Computed values

NiSi (space group Pnma), I_i migration, at the energy minimum I displaces one Si atom and sits on its lattice site / r2SCAN+rVV10 on rescaled r2SCAN geometries (remark: not checked against measurements; the lowest interstitial has a host atom off its site, which may take a high barrier to reach; the small cell strains the interstitial, raising its energy; the small cell strains the saddle, raising its energy) / migration energy E_m along [010] excluding zero-point energy: 2.24 eV / migration energy E_m along [010] including r2SCAN ZPE: 2.22 eV
unmodified copper (100), ordered monolayer of the carboxylic acid C12H25NO2 (R-COOH → RCOO* + ½ H2, R = 11-aminoundecyl), grafting density 4.51 molecules/nm², 2 per simulation cell / optB88-vdW on rev-vdW-DF2 geometries (remark: not checked against measurements; noisy by about 0.05 eV) / work function of the unfunctionalized surface: 4.85 eV
amorphous Ga2O3, Ga atom (bonded to 4 O at 1.82 to 1.86 Å) (the higher in coupling of 2 such), defect-free, quenched sample 6 / r2SCAN (remark: such values missed their lab check; a learned potential made the glass) / gallium-71 quadrupolar coupling C_Q: -10.1 MHz / quadrupole asymmetry parameter η: 0.27
gas-phase ion-pair formation e⁻ + Co(CO)(NO)(CNMe) → Co(CO)(CNMe)⁺ + NO⁻ + e⁻, CNMe: methyl isocyanide / CCSD(T)//ωB97X-D3(BJ) (remark: not checked against measurements; some of this molecule's thresholds have a large triples correction) / thermochemical onset at 0 K: 7.82 eV
gas-phase oxidative addition Ru(cod)(CO)2 + SiH2Cl2 → Ru(SiH2Cl)(cod)Cl(CO)2, cod: 1,5-cyclooctadiene / transition-state theory with Eckart tunneling on PW6B95-D3(BJ)//ωB97X-D3(BJ) (remark: the same calculation in ωB97M-V missed its lab check on rates; overstated, as the saddle lies below the reactants; may be far slower at low pressure) / log10 of the high-pressure-limit rate constant (cm³ molecule⁻¹ s⁻¹) at 100 °C: -15.2 / log10 of the high-pressure-limit rate constant (cm³ molecule⁻¹ s⁻¹) at 200 °C: -15.4 / log10 of the high-pressure-limit rate constant (cm³ molecule⁻¹ s⁻¹) at 300 °C: -15.6 / log10 of the high-pressure-limit rate constant (cm³ molecule⁻¹ s⁻¹) at 400 °C: -15.6
a-Ga-Zn-O (cation ratio Ga:Zn = 5:1), O atom (bonded to 3 Ga at 1.89 to 1.97 Å), defect-free, melt-quenched sample 4 / r2SCAN (remark: such values missed their lab check; a learned potential made the glass; the sign means little, as η is near 1) / C_Q (e²qQ/h) of ¹⁷O: -4.35 MHz / quadrupole asymmetry parameter η: 0.98
gas-phase dissociative ionization e⁻ + WO2(NEt2)2 → WO(NEt2)2 + O⁺ + 2 e⁻ / ωB97M-V//ωB97X-D3(BJ) (remark: not checked against measurements) / thermochemical onset at 0 K: 20.85 eV
ZrC (space group Fm-3m), Cr_i migration / r2SCAN (remark: not checked against measurements) / 3D migration barrier: 1.48 eV / highest saddle-point energy along the Cr diffusion path relative to bulk Cr: 7.60 eV
amorphous SiBCN with 8% H and one added Sb atom, in charge state +2, E_F = (E_VBM + E_CBM)/2, averaged over the most favourable site per cell / r2SCAN (remark: not checked against measurements; the glass is a bond-switching model; the guest binds to a flaw of the glass in some cells; charge or spin leaves the guest in some cells; the glass settled further in some cells) / heat of solution relative to bulk Sb: 2.69 eV / insertion energy relative to an isolated Sb atom: 0.15 eV
Ga+Lu co-substituted rocksalt AlN (cation-site fractions: 12.5% Ga, 12.5% Lu), σ = 0, single SQS configuration, Al36Ga6Lu6N48 / HSE06 on r2SCAN+rVV10 geometries (remark: the same calculation in r2SCAN+rVV10 missed its lab check) / energy referenced to the wurtzite polymorph: 372.1 meV per formula unit
the reaction Si2H6* → SiH3SiH2* + H* on Si-terminated CoSi2(111) precovered with 4.0 (Cp) per nm², 1.49 nm² cell / rev-vdW-DF2 (remark: the layer has a lower arrangement that the search missed) / d(Si–H) at the transition state for the bond being cleaved: 1.83 angstrom / absolute value of the transition-state imaginary frequency, frozen slab: 524 cm⁻¹ / net Bader charge on the adsorbate in the activated complex: -0.13 e / zero-point vibrational energy correction to the forward reaction barrier: -0.11 eV
amorphous oxide with a metal composition of In:Ga:Zn = 1:2:1, Zn atom (bonded to 4 O at 1.89 to 2.09 Å), defect-free, melt-quenched sample 7 / r2SCAN (remark: such values missed their lab check; a learned potential made the glass) / nuclear quadrupole coupling constant C_Q of ⁶⁷Zn: -27.3 MHz / quadrupole asymmetry parameter η: 0.50